Computed values

| formula | space group | theory | result |
|---|---|---|---|
| Ga2BiAs | P-4m2 | r2SCAN+rVV10 | imaginary part of the interband dielectric function at 3 eV 12; imaginary part of the interband dielectric function at 5 eV 11 |
| ThB4 | P4/mbm | DFT (r2SCAN) | imaginary part of the interband dielectric function at 0.5 eV 36; imaginary part of the interband dielectric function at 0.75 eV 16; imaginary part of the interband dielectric function at 1 eV 15; imaginary part of the interband dielectric function at 1.25 eV 14; imaginary part of the interband dielectric function at 1.5 eV 14; imaginary part of the interband dielectric function at 2 eV 13 |
| TaNi2Pt | Cmcm | DFT (r2SCAN) | imaginary part of the interband dielectric function at 0.5 eV 18; imaginary part of the interband dielectric function at 0.75 eV 25; imaginary part of the interband dielectric function at 1 eV 28; imaginary part of the interband dielectric function at 1.25 eV 43; imaginary part of the interband dielectric function at 1.5 eV 38; imaginary part of the interband dielectric function at 2 eV 32 |
| LuU4O4S5 | I4/mmm | DFT (r2SCAN) | imaginary part of the interband dielectric function at 3 eV 2.8; imaginary part of the interband dielectric function at 5 eV 5.9 |
| Ni2CuAuN | P4/mmm | DFT (r2SCAN) | imaginary part of the interband dielectric function at 3 eV 11; imaginary part of the interband dielectric function at 5 eV 8.7 |
| La2Zn7Ge | P-4m2 | DFT (r2SCAN) | imaginary part of the interband dielectric function at 3 eV 11; imaginary part of the interband dielectric function at 5 eV 8.1 |
| Ni2Cu5Zn5 | C2/m | DFT (r2SCAN) | imaginary part of the interband dielectric function at 0.5 eV 73; imaginary part of the interband dielectric function at 0.75 eV 36; imaginary part of the interband dielectric function at 1 eV 24; imaginary part of the interband dielectric function at 1.25 eV 17; imaginary part of the interband dielectric function at 1.5 eV 16; imaginary part of the interband dielectric function at 2 eV 15 |
| ordered Mg1.5Zn3.5Ag | R-3m | DFT (r2SCAN) | imaginary part of the interband dielectric function at 0.5 eV 90; imaginary part of the interband dielectric function at 0.75 eV 81; imaginary part of the interband dielectric function at 1 eV 86; imaginary part of the interband dielectric function at 1.25 eV 61; imaginary part of the interband dielectric function at 1.5 eV 46; imaginary part of the interband dielectric function at 2 eV 24 |